DFT results

Formula	Space group	Method	Plasma energy [eV]	r.m.s. Fermi speed [×10⁵ m/s]	λ × ρ<sub>0</sub> [×10⁻¹⁶ Ω m²]	Minimum plasma frequency [eV]	Maximum plasma energy ħω_p [eV]	Product of bulk resistivity and mean free path (ρ<sub>0λ</sub>) along the optimal axis [×10⁻¹⁶ Ω m²]
Y<sub>4</sub>CuSn<sub>8</sub>	Pmm2, #25	r2SCAN	4.00	6.62	22.0	2.10	4.97	14.5
HfCrAl<sub>6</sub>	P4/mmm, #123	r2SCAN	4.62	7.02	18.4	4.48	4.68	18.2
CeFeH<sub>5</sub>	Immm, #71	r2SCAN	2.27	1.84	33.6	0.26	3.91	11.4
KCuMnTe<sub>3</sub>	P2<sub>1</sub>/m, #11	r2SCAN+rVV10	2.06	3.13	41.3	0.75	2.76	25.3
Ba<sub>3</sub>La<sub>3</sub>MgSe<sub>8</sub>	R-3m, #166	r2SCAN+rVV10	2.03	4.38	52.3	2.02	2.06	50.6
Y<sub>2</sub>CoZn	P4/mmm, #123	r2SCAN	3.69	4.45	16.7	2.39	4.19	13.1
BaSrSn<sub>3</sub>	Cmcm, #63	r2SCAN	2.78	5.64	37.9	1.60	3.43	25.8
CuAg6Au12	R-3	r2SCAN	7.30	11.5	11.1	6.94	7.48	10.7
Ru<sub>2</sub>ZrSi	Cmcm, #63	r2SCAN	3.02	3.10	17.9	2.91	3.08	17.4
Au<sub>8</sub>In<sub>3</sub>Ge<sub>2</sub>	C2/m, #12	r2SCAN	4.74	7.75	18.3	4.44	4.98	17.7
V<sub>2</sub>Ir<sub>9</sub>Cu	P4/mmm, #123	r2SCAN	5.00	4.49	9.73	3.89	5.46	8.00
Ru5GaAl6	Immm	r2SCAN	3.43	6.35	28.4	2.61	4.58	17.6
ScCrPd<sub>6</sub>	P4/mmm, #123	r2SCAN	3.26	2.69	14.9	3.10	3.33	13.9
Nb<sub>5</sub>Rh<sub>4</sub>Pt	P4/mmm, #123	r2SCAN	6.63	5.82	6.85	6.00	6.92	6.20
Sr<sub>3</sub>Cu<sub>3</sub>Ga	C2/m, #12	r2SCAN	2.68	3.56	27.5	1.79	3.07	22.0
Ba<sub>2</sub>Pt<sub>5</sub>Si	I4mm, #107	r2SCAN	4.22	6.84	19.9	2.24	4.93	14.9